Calculated properties

When P63mc ZnS(10-10) on P2/c GdTaO4(11-1) is calculated with r2SCAN+rVV10, the ideal work of separation is 0.749 J/m2, the shortest nearest-neighbour distance across the interface is 1.94 Å and the interface dipole Δ is 0.730 eV. When pyrite-type MgO<sub>2</sub> is calculated with r2SCAN meta-GGA, the shear modulus μ is 94 GPa and the modulus of elasticity is 230 GPa. When marcasite-type NiSb<sub>2</sub>(010) on rhombohedral Th<sub>3</sub>N<sub>4</sub>(01-15) is calculated with r2SCAN+rVV10 (remark: this method failed a lab check: work of separation), the ideal work of separation is 1.07 J/m2. When PtRh on amorphous SiO2 is calculated with r2SCAN meta-GGA (remark: a learned potential made the glass), the EWF is 4.92 eV, the vacuum WF of the gate electrode with the dielectric removed is 5.12 eV and the rigid work of separation is 0.406 J/m2. When P21/m MoTe2(001) on Pna21 ZnGeN2(100) is calculated with r2SCAN+rVV10, the shortest nearest-neighbour distance across the interface is 2.36 Å and the interface dipole Δ is -0.382 eV. When 3C-Ag(110) on B3 BeTe(110) is calculated with r2SCAN+rVV10, the shortest nearest-neighbour distance across the interface is 2.45 Å and the interface dipole Δ is -0.230 eV. We ran r2SCAN+rVV10 on 3C-Ag(111) on cubic PoO<sub>2</sub>(111) (remark: this method failed a lab check: work of separation) and found that its ideal work of separation is 0.765 J/m2. When an orthorhombic PdGe(011)/InSe(0001) [P6<sub>3</sub>/mmc] Schottky contact is calculated with r2SCAN+rVV10 with HSE06 band edges (remark: this method failed a lab check: a barrier's change between two metals on one substrate), the electron Schottky barrier is -0.113 eV and the hole Schottky barrier is 1.24 eV.